PET-OMat-S (machine-learned potential) run on tetragonal Ti2NbAl5 (I4/mmm) finished: shear modulus (Hill average) = 70.41 GPa, Young's modulus (Hill average) = 176.3 GPa, elastic constant C11 = 176.6 GPa, elastic constant C12 = 80.81 GPa, elastic constant C13 = 92.96 GPa, elastic constant C33 = 180.0 GPa
rVV10 run on triclinic C24H18NPS (P-1), under 2 GPa finished: longest distance from N to its first shell of neighbours = 1.426 Å, change in volume = -9.603 %
PET-OMat-S (machine-learned potential) run on La2Cu2AlGa5 (Amm2), -1.2% uniaxial strain along [001] finished: volume = 19.5 Å³ per atom
r2SCAN meta-GGA run on tetragonal ZrCdAl2 (P4/mmm) finished: density of states within about 0.2 eV of the Fermi level = 0.245 states/eV per atom, mean Fermi velocity = 8.322 10⁵ m/s, shear modulus (Hill average) = 70.40 GPa, Young's modulus (Hill average) = 172.2 GPa, elastic constant C11 = 192.9 GPa, elastic constant C12 = 67.04 GPa
MACE-MPA-0 (machine-learned potential) run on orthorhombic CaGaNO (Pca21) finished: lowest optical phonon at the zone centre (negative if imaginary) = 92.96 cm⁻¹
WC run on TiCl3, sheet, +1% uniaxial strain along a shortest lattice vector finished: net moment = 0.25 μB per atom
HSE06 hybrid DFT run on cubic PtCuGaCd (F-43m) finished: elastic constant C44 = 26.18 GPa, Poisson's ratio (Hill average) = 0.459
r2SCAN meta-GGA run on Sr2Zn3Ga4Sn (P-4m2) finished: density = 6.004 g/cm³, mean distance to the nearest neighbour = 2.734 Å, lattice constant a = 4.376 Å, lattice constant c = 11.11 Å, mean distance from the Sn site to its 4 nearest neighbours = 2.738 Å
r2SCAN meta-GGA run on HfZr4N5 (I4/mmm) finished: calculated band gap = 0.00 eV
DFT (PBEsol) run on cubic MnCu3Te4 (P-43m) finished: density of states within about 0.2 eV of the Fermi level = 0.513 states/eV per atom, spin polarisation near the Fermi level = 31.16 %, largest spin moment on one atom = 2.880 μB, magnetocrystalline anisotropy per volume (positive for an easy axis) = 0.001 MJ/m³, orbital moment of the most magnetic element = 0.089 μB, shear modulus (Hill average) = 14.58 GPa
r2SCAN meta-GGA run on orthorhombic Hf2ZrNi4Ge2Si2 (Immm) finished: bulk modulus = 178 GPa
r2SCAN meta-GGA run on cubic Ta6IrRh (Pm-3) finished: density = 16.89 g/cm³, mean distance to the nearest neighbour = 2.643 Å, lattice constant a = 5.139 Å, mean distance from the Ta site to its 14 nearest neighbours = 2.986 Å
r2SCAN meta-GGA run on trigonal CsScMnI6 (P312), (0001) in-plane biaxial strain of +3% finished: net moment = 0.56 μB per atom
DFT (PBEsol) run on CoFe (Pnma) finished: energy of formation = 0.09 eV per atom
BEEF-vdW run on orthorhombic ordered Ga0.25Al0.75P0.5As0.5 (Cmm2) finished: volume = 22.3 Å³ per atom
HSE06 hybrid DFT run on orthorhombic ZnInGaO4 (Imma) finished: density = 6.425 g/cm³, mean distance to the nearest neighbour = 2.025 Å, lattice constant a = 6.048 Å, lattice constant b = 6.199 Å, lattice constant c = 8.655 Å, mean distance from the Zn site to its 4 nearest neighbours = 2.021 Å [lab value: ZnInGaO4 (amorphous): density = 5.9 g/cm³ (film, X-ray reflectivity)]
DFT (PBEsol) run on monoclinic Zn3Mg3Se2Te4 (Cm) finished: hole mass (harmonic mean over directions) = 0.323 m_e
DFT-LDA run on monoclinic CuF3 (C2/m), [010], [001] shear strain component = +1.5% (remark: doubtful: a missing or small moment may come from starting with too little spin, or none) finished: net moment = 0.00 μB per atom
r2SCAN meta-GGA run on monoclinic Co2Cu3Ni3 (Pm) finished: net moment = 0.69 μB per atom
DFT (PBEsol) run on orthorhombic SnSi2O6 (C222), constrained to the Si2GeO6 lattice (remark: doubtful) finished: hole mass (harmonic mean over directions) = 2.044 m_e
r2SCAN+SOC run on hexagonal Sc6CuTeSe (P-62m) finished: energy of formation = -0.76 eV per atom
r2SCAN meta-GGA run on tetragonal MnCuSn (I4mm), under 8 GPa finished: net moment = 1.23 μB per atom
HSE06 hybrid DFT run on tetragonal Cs2CuBiCl6 (I4/mmm), constrained to the Cs2CuAuCl6 lattice finished: calculated smallest direct gap = 3.088 eV
SevenNet-0+D3(BJ) (machine-learned potential) run on Cs2K2Zn4Sb3P (Cm), +2.4% uniaxial strain along [001] finished: energy relative to the unstrained cell = 2.274 meV/atom, uniaxial stress, positive in tension = 0.999 GPa
PET-MAD-S 1.6 (machine-learned potential) run on orthorhombic TaAsS (Immm) finished: bulk modulus = 126 GPa
r2SCAN+D3(BJ) run on trigonal AlAsSiS (P3m1), (0001) in-plane biaxial strain of -1% finished: mean electron mass = 0.52 electron masses
PET-OMAD-S+D3(BJ) (machine-learned potential) run on monoclinic ordered Mg0.25Hg0.25Zn0.5Te0.25Se0.75 (Cc) finished: bulk modulus = 55 GPa
r2SCAN+D3(BJ) run on monoclinic C6H4BBrO2 (C2/c), (001) in-plane biaxial strain of -1.5% finished: mean electron mass = 1.49 electron masses
WC run on tetragonal ordered CdS0.4Se0.6 (I4/mmm) finished: volume = 21.4 Å³ per atom
DFT (PBEsol) run on tetragonal CsLi2I3 (P-4m2) finished: shear modulus (Hill average) = 6.53 GPa, Young's modulus (Hill average) = 17.09 GPa, elastic constant C11 = 24.76 GPa, elastic constant C12 = 7.71 GPa, elastic constant C13 = 12.01 GPa
r2SCANh run on hexagonal ZrClI3 (P63mc) finished: calculated band gap = 3.71 eV
PBEsol+D3(BJ) run on cubic Na9NTe3 (Pm-3m) finished: Poisson's ratio (Hill average) = 0.249, longitudinal speed of sound in a polycrystal = 3.882 km/s, transverse speed of sound in a polycrystal = 2.244 km/s, elastic Debye temperature = 257.6 K